First-principles data

transition-state theory with Eckart tunneling on ωB97M-V//ωB97X-D3(BJ) run on protonolysis reaction MoCl₄(g) + PH₃(g) → Mo(PH₂)Cl₃(g) + HCl(g) (remark: this method missed its lab check on rates) finished: log10 per-collision reaction probability (HPL, 100 °C) = -17.0, log10 per-collision reaction probability (HPL, 200 °C) = -14.3, log10 per-collision reaction probability (HPL, 300 °C) = -12.4, log10 per-collision reaction probability (HPL, 400 °C) = -11.0
transition-state theory with Eckart tunneling on ωB97M-V//ωB97X-D3(BJ) run on the gas-phase protolysis MoH2Cp2 + H2O2 → MoH(OOH)Cp2 + H2 (remark: this method missed its lab check on rates) finished: log10 per-collision reaction probability (HPL, 100 °C) = -32.2, log10 per-collision reaction probability (HPL, 200 °C) = -26.4, log10 per-collision reaction probability (HPL, 300 °C) = -22.5, log10 per-collision reaction probability (HPL, 400 °C) = -19.8
transition-state theory with Eckart tunneling on ωB97M-V//ωB97X-D3(BJ) run on gas-phase reaction of WCl₅ with CH₃C(O)OH to form W(CH₃C(O)O)Cl₄ by proton transfer and HCl elimination (remark: this method missed its lab check on rates; part of the path wasn't followed, so the barrier may be higher; overstated, as the saddle lies below the reactants; strong spin-orbit coupling is left out) finished: log10 per-collision reaction probability (HPL, 100 °C) = -3.6, log10 per-collision reaction probability (HPL, 200 °C) = -3.8, log10 per-collision reaction probability (HPL, 300 °C) = -3.9, log10 per-collision reaction probability (HPL, 400 °C) = -4.0
transition-state theory with Eckart tunneling on ωB97M-V//ωB97X-D3(BJ) run on protonolysis reaction WBr₄F(g) + HF(g) → WBr₃F₂(g) + HBr(g) (remark: this method missed its lab check on rates; strong spin-orbit coupling is left out) finished: log10 per-collision reaction probability (HPL, 100 °C) = -5.1, log10 per-collision reaction probability (HPL, 200 °C) = -4.9, log10 per-collision reaction probability (HPL, 300 °C) = -4.7, log10 per-collision reaction probability (HPL, 400 °C) = -4.6
transition-state theory with Eckart tunneling on ωB97M-V//ωB97X-D3(BJ) run on protonolysis reaction W(NH₂)₃Cl₂(g) + NH₃(g) → W(NH₂)₄Cl(g) + HCl(g) (remark: this method missed its lab check on rates; strong spin-orbit coupling is left out) finished: log10 per-collision reaction probability (HPL, 100 °C) = -8.7, log10 per-collision reaction probability (HPL, 200 °C) = -7.8, log10 per-collision reaction probability (HPL, 300 °C) = -7.2, log10 per-collision reaction probability (HPL, 400 °C) = -6.7
transition-state theory with Eckart tunneling on ωB97M-V//ωB97X-D3(BJ) run on gas-phase reaction MoCp2 + SiF(OH)(OSiH3)2 → MoH(OSiF(OSiH3)2)Cp2, second reactant: a molecular model of a silanol beside a fluoride; surface modeled: silica (remark: not checked against measurements; needs a change of spin, so may be far slower; another path, which needs no crossing of spins, may set the rate) finished: log10 P_rxn (per collision, singlet channel, T = 100 °C, high-pressure limit) = -11.4, log10 P_rxn (per collision, singlet channel, T = 200 °C, high-pressure limit) = -10.8, log10 P_rxn (per collision, singlet channel, T = 300 °C, high-pressure limit) = -10.3, log10 P_rxn (per collision, singlet channel, T = 400 °C, high-pressure limit) = -9.9
transition-state theory with Eckart tunneling on ωB97M-V//ωB97X-D3(BJ) run on the gas-phase protolysis MoCl2F2 + HF → MoClF3 + HCl (remark: this method missed its lab check on rates) finished: log10 per-collision reaction probability (HPL, 100 °C) = -9.5, log10 per-collision reaction probability (HPL, 200 °C) = -8.4, log10 per-collision reaction probability (HPL, 300 °C) = -7.6, log10 per-collision reaction probability (HPL, 400 °C) = -7.0
transition-state theory with Eckart tunneling on ωB97M-V//ωB97X-D3(BJ) run on gas-phase ligand-exchange reaction BCl₂CH₂CH₃ + Zn(C₂H₅)₂ → BCl(CH₂CH₃)₂ + Zn(C₂H₅)Cl (remark: not checked against measurements) finished: log10 per-collision reaction probability (HPL, 100 °C) = -7.9, log10 per-collision reaction probability (HPL, 200 °C) = -7.7, log10 per-collision reaction probability (HPL, 300 °C) = -7.5, log10 per-collision reaction probability (HPL, 400 °C) = -7.3
transition-state theory with Eckart tunneling on ωB97M-V//ωB97X-D3(BJ) (ωB97X-V for some structures) run on gas-phase ligand-exchange reaction WBr₅ + Al(CH₃)₃ → W(CH₃)Br₄ + Al(CH₃)₂Br (remark: not checked against measurements; part of the path wasn't followed, so the barrier may be higher; overstated, as the saddle lies below the reactants; strong spin-orbit coupling is left out) finished: log10 per-collision reaction probability (HPL, 100 °C) = -1.7, log10 per-collision reaction probability (HPL, 200 °C) = -2.6, log10 per-collision reaction probability (HPL, 300 °C) = -3.2, log10 per-collision reaction probability (HPL, 400 °C) = -3.5
transition-state theory with Eckart tunneling on ωB97M-V//ωB97X-D3(BJ) run on gas-phase protolysis ScCp3 + CH3OH → Sc(CH3O)Cp2 + CpH (remark: this method missed its lab check on rates; overstated, as the saddle lies below the reactants) finished: log10 per-collision reaction probability (HPL, 100 °C) = -1.7, log10 per-collision reaction probability (HPL, 200 °C) = -2.4, log10 per-collision reaction probability (HPL, 300 °C) = -2.9, log10 per-collision reaction probability (HPL, 400 °C) = -3.1
transition-state theory with Eckart tunneling on ωB97M-V//ωB97X-D3(BJ) (ωB97X-V for some structures) run on gas-phase ligand-exchange reaction Co(CH₂CHCH₂)(CO)₃ + BCl₃ → CoCl(CO)₃ + BCl₂CH₂CHCH₂ (remark: not checked against measurements; part of the path wasn't followed, so the barrier may be higher; needs a change of spin, so may be far slower) finished: log10 P_rxn (per collision, singlet channel, T = 100 °C, high-pressure limit) = -15.3, log10 P_rxn (per collision, singlet channel, T = 200 °C, high-pressure limit) = -13.3, log10 P_rxn (per collision, singlet channel, T = 300 °C, high-pressure limit) = -12.0, log10 P_rxn (per collision, singlet channel, T = 400 °C, high-pressure limit) = -11.1
transition-state theory with Eckart tunneling on ωB97M-V//ωB97X-D3(BJ) run on protonolysis reaction SnCl₂(g) + CH₃SH(g) → Sn(CH₃S)Cl(g) + HCl(g) (remark: this method missed its lab check on rates) finished: log10 per-collision reaction probability (HPL, 100 °C) = -7.6, log10 per-collision reaction probability (HPL, 200 °C) = -7.1, log10 per-collision reaction probability (HPL, 300 °C) = -6.7, log10 per-collision reaction probability (HPL, 400 °C) = -6.5
transition-state theory with Eckart tunneling on ωB97M-V//ωB97X-D3(BJ) run on the gas-phase protolysis Ni(CH2CHCH2)Cp + (CH3)3CNH2 → Ni((CH3)3CNH)Cp + CH3CHCH2 (remark: this method missed its lab check on rates; needs a change of spin, so may be far slower) finished: log10 of the reactive fraction of collisions (spin-triplet route, 100 °C, infinite-pressure limit) = -17.3, log10 of the reactive fraction of collisions (spin-triplet route, 200 °C, infinite-pressure limit) = -14.9, log10 of the reactive fraction of collisions (spin-triplet route, 300 °C, infinite-pressure limit) = -13.3, log10 of the reactive fraction of collisions (spin-triplet route, 400 °C, infinite-pressure limit) = -12.1
transition-state theory with Eckart tunneling on ωB97M-V//ωB97X-D3(BJ) run on formation of Mo(NH₂)₂I₄ from MoI₄ and N₂H₄ by gas-phase oxidative addition (remark: this method missed its lab check on rates; a lower saddle may exist; needs a change of spin, so may be far slower; may be far slower at low pressure; a path in another spin may be far faster) finished: log10 of the reactive fraction of collisions (spin-triplet route, 100 °C, infinite-pressure limit) = -16.4, log10 of the reactive fraction of collisions (spin-triplet route, 200 °C, infinite-pressure limit) = -14.0, log10 of the reactive fraction of collisions (spin-triplet route, 300 °C, infinite-pressure limit) = -12.4, log10 of the reactive fraction of collisions (spin-triplet route, 400 °C, infinite-pressure limit) = -11.2
transition-state theory with Eckart tunneling on ωB97M-V//ωB97X-D3(BJ) run on gas-phase protolysis TaH3Cp2 + HCOOH → TaH2(HCOO)Cp2 + H2 (remark: this method missed its lab check on rates) finished: log10 per-collision reaction probability (HPL, 100 °C) = -18.5, log10 per-collision reaction probability (HPL, 200 °C) = -15.7, log10 per-collision reaction probability (HPL, 300 °C) = -13.8, log10 per-collision reaction probability (HPL, 400 °C) = -12.5
transition-state theory with Eckart tunneling on ωB97M-V//ωB97X-D3(BJ) run on protonolysis reaction SiF₃CH₃(g) + HF(g) → SiF₄(g) + CH₄(g) (remark: this method missed its lab check on rates) finished: log10 per-collision reaction probability (HPL, 100 °C) = -24.5, log10 per-collision reaction probability (HPL, 200 °C) = -20.3, log10 per-collision reaction probability (HPL, 300 °C) = -17.5, log10 per-collision reaction probability (HPL, 400 °C) = -15.5
transition-state theory with Eckart tunneling on ωB97M-V//ωB97X-D3(BJ) run on the gas-phase protolysis Cu(iPr-amd) + HN(CH3)2 → Cu(N(CH3)2) + HiPr-amd, HiPr-amd: N,N'-diisopropylacetamidine, iPr-amd: N,N'-diisopropylacetamidinate (remark: this method missed its lab check on rates; in ωB97M-V at 300 °C it's limited by the products' separation, so only an upper bound; overstated, as the saddle lies below the reactants; the pair may be trapped as a complex) finished: log10 per-collision reaction probability (HPL, 100 °C) = -10.5, log10 per-collision reaction probability (HPL, 200 °C) = -8.0, log10 per-collision reaction probability (HPL, 300 °C) = -6.4, log10 per-collision reaction probability (HPL, 400 °C) = -5.3
transition-state theory with Eckart tunneling on ωB97M-V//ωB97X-D3(BJ) run on gas-phase ligand-exchange reaction Pt(CH₂CHCH₂)₂ + Si₂H₆ → PtH(CH₂CHCH₂) + CH₂CHCH₂SiH₂SiH₃ (remark: not checked against measurements; a lower saddle may exist) finished: log10 per-collision reaction probability (HPL, 100 °C) = -12.6, log10 per-collision reaction probability (HPL, 200 °C) = -10.9, log10 per-collision reaction probability (HPL, 300 °C) = -9.8, log10 per-collision reaction probability (HPL, 400 °C) = -9.1
transition-state theory with Eckart tunneling on ωB97M-V//ωB97X-D3(BJ) run on gas-phase reaction of ScBr₃ with CH₃C(O)OH to form Sc(CH₃C(O)O)Br₂ by proton transfer and HBr elimination (remark: this method missed its lab check on rates; in ωB97M-V at 300 °C it's limited by collisions, so only an upper bound; overstated, as the saddle lies below the reactants) finished: log10 per-collision reaction probability (HPL, 100 °C) = 0.0, log10 per-collision reaction probability (HPL, 200 °C) = 0.0, log10 per-collision reaction probability (HPL, 300 °C) = 0.0, log10 per-collision reaction probability (HPL, 400 °C) = -0.2
transition-state theory with Eckart tunneling on ωB97M-V//ωB97X-D3(BJ) run on gas-phase ligand-exchange reaction Si(CH₃)₃(OCH₃) + Al(CH₃)₃ → Si(CH₃)₄ + Al(CH₃O)(CH₃)₂ (remark: not checked against measurements) finished: log10 per-collision reaction probability (HPL, 100 °C) = -14.2, log10 per-collision reaction probability (HPL, 200 °C) = -12.7, log10 per-collision reaction probability (HPL, 300 °C) = -11.7, log10 per-collision reaction probability (HPL, 400 °C) = -11.0
transition-state theory with Eckart tunneling on ωB97M-V//ωB97X-D3(BJ) run on gas-phase ligand-exchange reaction ReF₆ + SiH₂I₂ → ReF₅I + SiH₂FI (remark: not checked against measurements; strong spin-orbit coupling is left out) finished: log10 per-collision reaction probability (HPL, 100 °C) = -20.0, log10 per-collision reaction probability (HPL, 200 °C) = -17.1, log10 per-collision reaction probability (HPL, 300 °C) = -15.1, log10 per-collision reaction probability (HPL, 400 °C) = -13.7
transition-state theory with Eckart tunneling on ωB97M-V//ωB97X-D3(BJ) run on the gas-phase protolysis Rh(CH2CHCHCH2)Cp + CH3OH → Rh(CH2CHCHCH2)(CH3O) + CpH (remark: this method missed its lab check on rates) finished: log10 per-collision reaction probability (HPL, 100 °C) = -24.8, log10 per-collision reaction probability (HPL, 200 °C) = -20.4, log10 per-collision reaction probability (HPL, 300 °C) = -17.7, log10 per-collision reaction probability (HPL, 400 °C) = -15.8
transition-state theory with Eckart tunneling on ωB97M-V//ωB97X-D3(BJ) run on gas-phase reaction Rh(C5H4CH3)(C6H8) + PH₃ → Rh(PH₂)(C6H8) + C5H5CH3, MeCpH: 1-methylcyclopentadiene, chd: 1,3-cyclohexadiene (remark: this method missed its lab check on rates) finished: log10 per-collision reaction probability (HPL, 100 °C) = -23.5, log10 per-collision reaction probability (HPL, 200 °C) = -19.4, log10 per-collision reaction probability (HPL, 300 °C) = -16.8, log10 per-collision reaction probability (HPL, 400 °C) = -14.9
transition-state theory with Eckart tunneling on ωB97M-V//ωB97X-D3(BJ) run on V(N(CH₃)₂)4(g) + CH₃(g) → V(CH₃NCH₂)(N(CH₃)₂)3(g) + CH₄(g) (remark: not checked against measurements) finished: log10 per-collision reaction probability (HPL, 100 °C) = -7.5, log10 per-collision reaction probability (HPL, 200 °C) = -6.8, log10 per-collision reaction probability (HPL, 300 °C) = -6.3, log10 per-collision reaction probability (HPL, 400 °C) = -5.9